Simulation summary

transition-state theory on r²SCAN+rVV10 predicts that one adsorbed Os atom at an A-type step (square, {100}-like step face) on Os(0001) (remark: this method missed its lab check on barriers) has a step-down hop rate per path at 25 °C of 4.4e-06 s⁻¹, a step-down hop rate per path at 100 °C of 0.019 s⁻¹, a step-down hop rate per path at 250 °C of 250 s⁻¹ and a step-down hop rate per path at 400 °C of 48000 s⁻¹.